When BeCu2SiTe4 in No. 82 is calculated with the study of doping limits (r²SCAN, against HSE06's band edges), the lowest Fermi level attainable by p-type doping, referenced to the VBM is -0.16 eV, the n-type Fermi-level limit below EC is 0.79 eV and the lesser of the p-type doping limit above EV and the n-type doping limit below EC is -0.16 eV.
When InLuO3 in No. 73 is calculated with the study of doping limits (r²SCAN, against HSE06's band edges), the lowest Fermi level attainable by p-type doping, referenced to the VBM is 0.86 eV and the n-type Fermi-level limit below EC is -0.66 eV.
We ran the study of doping limits (r²SCAN+rVV10, against HSE06's band edges) on HfIn4Se8 in No. 160 and found that its lowest Fermi level attainable by p-type doping, referenced to the VBM is 0.62 eV, its n-type Fermi-level limit below EC is -0.33 eV and its lesser of the p-type doping limit above EV and the n-type doping limit below EC is -0.33 eV.
We ran the study of doping limits (r²SCAN, against HSE06's band edges) on BiO9Ta3 in No. 62 and found that its lowest Fermi level attainable by p-type doping, referenced to the VBM is 1.47 eV and its n-type Fermi-level limit below EC is 0.97 eV.